Task: estimate the DFT-PBEsol result for TiRu4Al3 (P4/mmm).
Answer: ΔHf -0.70 eV atom⁻¹

Task: estimate the vdW-DF3-opt2 result for In4GaSb5 (Imm2) (remark: doubtful: it includes the strain energy of another functional's geometry).
Answer: ΔHf -0.08 eV atom⁻¹

Task: estimate the PET-OMAD-S (machine-learned potential) result for Ti3MoAl4 (C2/m).
Answer: ΔHf -0.36 eV atom⁻¹

Q: What does DFT-r2SCAN give for rutile-type IrO2?
A: The ΔHf is -0.95 eV atom⁻¹.
In the lab, IrO2 (P42/mnm) shows a formation enthalpy of -0.8616 eV/atom (tetragonal, 298 K).